r²SCAN-L gives tetragonal ZnRu₃Ta₈ (No. 123) (under an applied pressure of 12 GPa) a mean density of states in a window of roughly ±0.4 eV centred on EF of 0.710 states/eV per atom.